{"compound": "triclinic CuRuF₆", "space_group": "P1̄, No. 2", "system": "Ru-99 Moessbauer spectrometry", "method": "DFT-r2SCAN", "isomer shift against Ru metal (Ru) [mm/s]": -0.35, "quadrupole coupling (Ru) [mm/s]": 0.99, "field gradient Vzz (Ru) [×10²¹ V/m²]": 12.8, "field gradient's asymmetry (Ru)": 0.26}
{"compound": "tetragonal SrLaMg₂Ru", "space_group": "P4/mmm, No. 123", "system": "Ru-99 Moessbauer spectrometry", "method": "DFT-r2SCAN", "isomer shift against Ru metal (Ru) [mm/s]": -0.26, "quadrupole coupling (Ru) [mm/s]": 1.22, "field gradient Vzz (Ru) [×10²¹ V/m²]": 15.8, "field gradient's asymmetry (Ru)": 0.00}
{"compound": "TiMnRuGe", "space_group": "I-4m2", "system": "99Ru Mössbauer spectrum", "method": "DFT-r2SCAN", "isomer shift against Ru metal (Ru) [mm/s]": -0.33, "quadrupole coupling (Ru) [mm/s]": 0.35, "field gradient Vzz (Ru) [×10²¹ V/m²]": 4.54, "field gradient's asymmetry (Ru)": 0.00}
{"compound": "cubic Nb₂MnRu", "space_group": "Fm3̄m, No. 225", "system": "Ru-99 Moessbauer spectrometry", "method": "DFT-r2SCAN", "isomer shift against Ru metal (Ru) [mm/s]": 0.24, "quadrupole coupling (Ru) [mm/s]": -0.12, "field gradient Vzz (Ru) [×10²¹ V/m²]": -1.59, "field gradient's asymmetry (Ru)": 0.00}
{"compound": "monoclinic Pb₂RuCl₈", "space_group": "C2/m, No. 12", "system": "Ru-99 Moessbauer spectrometry", "method": "r2SCAN+rVV10", "isomer shift against Ru metal (Ru) [mm/s]": -0.40, "quadrupole coupling (Ru) [mm/s]": 0.79, "field gradient Vzz (Ru) [×10²¹ V/m²]": 10.3, "field gradient's asymmetry (Ru)": 0.09}
{"compound": "tetragonal LaRuPtGe₂", "space_group": "P4/nmm, No. 129", "system": "Ru-99 Moessbauer spectrometry", "method": "DFT-r2SCAN", "isomer shift against Ru metal (Ru) [mm/s]": -0.43, "quadrupole coupling (Ru) [mm/s]": 0.60, "field gradient Vzz (Ru) [×10²¹ V/m²]": 7.70, "field gradient's asymmetry (Ru)": 0.00}
{"compound": "V5MoRu2", "space_group": "I4/mmm", "system": "99Ru Mössbauer spectrum", "method": "DFT-r2SCAN", "isomer shift against Ru metal (Ru) [mm/s]": 0.18, "quadrupole coupling (Ru) [mm/s]": 0.47, "field gradient Vzz (Ru) [×10²¹ V/m²]": 6.08, "field gradient's asymmetry (Ru)": 0.02}
{"compound": "trigonal Nb₃Ru₃Ge₂Si", "space_group": "P31m, No. 157", "system": "Ru-99 Moessbauer spectrometry", "method": "DFT-r2SCAN", "isomer shift against Ru metal (Ru) [mm/s]": -0.25, "quadrupole coupling (Ru) [mm/s]": -0.21, "field gradient Vzz (Ru) [×10²¹ V/m²]": -2.77, "field gradient's asymmetry (Ru)": 0.19}
{"compound": "tetragonal Mn₃RuIr₁₂", "space_group": "P4/mmm, No. 123", "system": "Ru-99 Moessbauer spectrometry", "method": "DFT-r2SCAN", "isomer shift against Ru metal (Ru) [mm/s]": -0.17, "quadrupole coupling (Ru) [mm/s]": -0.02}
{"compound": "triclinic RuV₃S₆", "space_group": "P1̄, No. 2", "system": "Ru-99 Moessbauer spectrometry", "method": "DFT-r2SCAN", "isomer shift against Ru metal (Ru) [mm/s]": -0.55, "quadrupole coupling (Ru) [mm/s]": 0.40, "field gradient Vzz (Ru) [×10²¹ V/m²]": 5.10, "field gradient's asymmetry (Ru)": 0.20}
{"compound": "monoclinic NiRu₂Ir₃", "space_group": "C2/m, No. 12", "system": "Ru-99 Moessbauer spectrometry", "method": "DFT-r2SCAN", "isomer shift against Ru metal (Ru) [mm/s]": -0.11, "quadrupole coupling (Ru) [mm/s]": -0.23, "field gradient Vzz (Ru) [×10²¹ V/m²]": -2.97, "field gradient's asymmetry (Ru)": 0.33}
{"compound": "Na2CaRuCl8", "space_group": "P2/m", "system": "99Ru Mössbauer spectrum", "method": "r2SCAN+rVV10", "isomer shift against Ru metal (Ru) [mm/s]": -0.41, "quadrupole coupling (Ru) [mm/s]": 1.41, "field gradient Vzz (Ru) [×10²¹ V/m²]": 18.2, "field gradient's asymmetry (Ru)": 0.06}
{"compound": "YMnRu", "space_group": "Imma", "system": "99Ru Mössbauer spectrum", "method": "DFT-r2SCAN", "isomer shift against Ru metal (Ru) [mm/s]": 0.05, "quadrupole coupling (Ru) [mm/s]": -0.37, "field gradient Vzz (Ru) [×10²¹ V/m²]": -4.76, "field gradient's asymmetry (Ru)": 0.39}
{"compound": "hexagonal Hf₂Ta₃Ru", "space_group": "P6₃/mmc, No. 194", "system": "Ru-99 Moessbauer spectrometry", "method": "DFT-r2SCAN", "isomer shift against Ru metal (Ru) [mm/s]": 0.22, "quadrupole coupling (Ru) [mm/s]": 0.37, "field gradient Vzz (Ru) [×10²¹ V/m²]": 4.83, "field gradient's asymmetry (Ru)": 0.00}
{"compound": "Y2Mg2Ru", "space_group": "I4/mmm", "system": "99Ru Mössbauer spectrum", "method": "DFT-r2SCAN", "isomer shift against Ru metal (Ru) [mm/s]": -0.04, "quadrupole coupling (Ru) [mm/s]": 0.42, "field gradient Vzz (Ru) [×10²¹ V/m²]": 5.48, "field gradient's asymmetry (Ru)": 0.00}
{"compound": "orthorhombic ZrRuSi", "space_group": "Pnma, No. 62", "system": "Ru-99 Moessbauer spectrometry", "method": "DFT-r2SCAN", "isomer shift against Ru metal (Ru) [mm/s]": -0.19, "quadrupole coupling (Ru) [mm/s]": 0.41, "field gradient Vzz (Ru) [×10²¹ V/m²]": 5.25, "field gradient's asymmetry (Ru)": 0.70}
{"compound": "rhombohedral Ag₆RuCl₁₂", "space_group": "R3̄, No. 148", "system": "Ru-99 Moessbauer spectrometry", "method": "r2SCAN+rVV10", "isomer shift against Ru metal (Ru) [mm/s]": -0.39, "quadrupole coupling (Ru) [mm/s]": 0.23, "field gradient Vzz (Ru) [×10²¹ V/m²]": 2.93, "field gradient's asymmetry (Ru)": 0.00}
{"compound": "rhombohedral La₂Ru₃Si", "space_group": "R3̄m, No. 166", "system": "Ru-99 Moessbauer spectrometry", "method": "DFT-r2SCAN", "isomer shift against Ru metal (Ru) [mm/s]": -0.21, "quadrupole coupling (Ru) [mm/s]": -0.81, "field gradient Vzz (Ru) [×10²¹ V/m²]": -10.4, "field gradient's asymmetry (Ru)": 0.77}
{"compound": "tetragonal ordered SrRuGe₀.₅Si₀.₅", "space_group": "P4mm, No. 99", "system": "Ru-99 Moessbauer spectrometry", "method": "DFT-r2SCAN", "isomer shift against Ru metal (Ru) [mm/s]": -0.40, "quadrupole coupling (Ru) [mm/s]": 0.67, "field gradient Vzz (Ru) [×10²¹ V/m²]": 8.59, "field gradient's asymmetry (Ru)": 0.16}
{"compound": "monoclinic Ca₂ScRuO₆", "space_group": "P2₁/c, No. 14", "system": "Ru-99 Moessbauer spectrometry", "method": "DFT-r2SCAN", "isomer shift against Ru metal (Ru) [mm/s]": 0.08, "quadrupole coupling (Ru) [mm/s]": -0.07, "field gradient Vzz (Ru) [×10²¹ V/m²]": -0.94, "field gradient's asymmetry (Ru)": 0.63}
{"compound": "monoclinic Mg₂Hg₂RuO₆", "space_group": "C2/m, No. 12", "system": "Ru-99 Moessbauer spectrometry", "method": "DFT-r2SCAN", "isomer shift against Ru metal (Ru) [mm/s]": -0.28, "quadrupole coupling (Ru) [mm/s]": -0.24, "field gradient Vzz (Ru) [×10²¹ V/m²]": -3.09, "field gradient's asymmetry (Ru)": 0.32}
{"compound": "CaRu2Ga3", "space_group": "Cmcm", "system": "99Ru Mössbauer spectrum", "method": "DFT-r2SCAN", "isomer shift against Ru metal (Ru) [mm/s]": -0.43, "quadrupole coupling (Ru) [mm/s]": -0.79, "field gradient Vzz (Ru) [×10²¹ V/m²]": -10.2, "field gradient's asymmetry (Ru)": 0.00}
{"compound": "hexagonal CaRu₂Al₉", "space_group": "P6/mmm, No. 191", "system": "Ru-99 Moessbauer spectrometry", "method": "DFT-r2SCAN", "isomer shift against Ru metal (Ru) [mm/s]": -0.34, "quadrupole coupling (Ru) [mm/s]": 0.56, "field gradient Vzz (Ru) [×10²¹ V/m²]": 7.19, "field gradient's asymmetry (Ru)": 0.00}
{"compound": "tetragonal Zr₂Ta₂Ru", "space_group": "I4/mmm, No. 139", "system": "Ru-99 Moessbauer spectrometry", "method": "DFT-r2SCAN", "isomer shift against Ru metal (Ru) [mm/s]": -0.07, "quadrupole coupling (Ru) [mm/s]": -0.37, "field gradient Vzz (Ru) [×10²¹ V/m²]": -4.81, "field gradient's asymmetry (Ru)": 0.00}
{"compound": "monoclinic Fe₂CoRuSb₈", "space_group": "P2/m, No. 10", "system": "Ru-99 Moessbauer spectrometry", "method": "DFT-r2SCAN", "isomer shift against Ru metal (Ru) [mm/s]": -0.55, "quadrupole coupling (Ru) [mm/s]": 1.09, "field gradient Vzz (Ru) [×10²¹ V/m²]": 14.1, "field gradient's asymmetry (Ru)": 0.70}
{"compound": "tetragonal SrMnRuGe₂", "space_group": "I4̄m2, No. 119", "system": "Ru-99 Moessbauer spectrometry", "method": "DFT-r2SCAN", "isomer shift against Ru metal (Ru) [mm/s]": -0.43, "quadrupole coupling (Ru) [mm/s]": 0.00, "field gradient Vzz (Ru) [×10²¹ V/m²]": 0.045, "field gradient's asymmetry (Ru)": 0.00}
{"compound": "tetragonal Ni₂RuIr", "space_group": "I4̄m2, No. 119", "system": "Ru-99 Moessbauer spectrometry", "method": "DFT-r2SCAN", "isomer shift against Ru metal (Ru) [mm/s]": -0.05, "quadrupole coupling (Ru) [mm/s]": -0.02, "field gradient Vzz (Ru) [×10²¹ V/m²]": -0.20, "field gradient's asymmetry (Ru)": 0.00}
{"compound": "tetragonal Y₂RuAu", "space_group": "P4/mmm, No. 123", "system": "Ru-99 Moessbauer spectrometry", "method": "DFT-r2SCAN", "isomer shift against Ru metal (Ru) [mm/s]": -0.13, "quadrupole coupling (Ru) [mm/s]": -0.52, "field gradient Vzz (Ru) [×10²¹ V/m²]": -6.68, "field gradient's asymmetry (Ru)": 0.00}
{"compound": "orthorhombic VNiRuRh", "space_group": "Pmmm, No. 47", "system": "Ru-99 Moessbauer spectrometry", "method": "DFT-r2SCAN", "isomer shift against Ru metal (Ru) [mm/s]": 0.03, "quadrupole coupling (Ru) [mm/s]": -0.38, "field gradient Vzz (Ru) [×10²¹ V/m²]": -4.86, "field gradient's asymmetry (Ru)": 0.87}
{"compound": "tetragonal SrRuGa₆", "space_group": "P4/mmm, No. 123", "system": "Ru-99 Moessbauer spectrometry", "method": "DFT-r2SCAN", "isomer shift against Ru metal (Ru) [mm/s]": -0.33, "quadrupole coupling (Ru) [mm/s]": 0.09, "field gradient Vzz (Ru) [×10²¹ V/m²]": 1.14, "field gradient's asymmetry (Ru)": 0.00}
{"compound": "tetragonal GdRu₂P₂", "space_group": "I4/mmm, No. 139", "system": "Ru-99 Moessbauer spectrometry", "method": "DFT-r2SCAN", "isomer shift against Ru metal (Ru) [mm/s]": -0.44, "quadrupole coupling (Ru) [mm/s]": 0.04, "field gradient Vzz (Ru) [×10²¹ V/m²]": 0.49, "field gradient's asymmetry (Ru)": 0.00}
{"compound": "RuRh2Pt", "space_group": "P4/mmm", "system": "99Ru Mössbauer spectrum", "method": "DFT-r2SCAN", "isomer shift against Ru metal (Ru) [mm/s]": 0.00, "quadrupole coupling (Ru) [mm/s]": -0.13, "field gradient Vzz (Ru) [×10²¹ V/m²]": -1.73, "field gradient's asymmetry (Ru)": 0.00}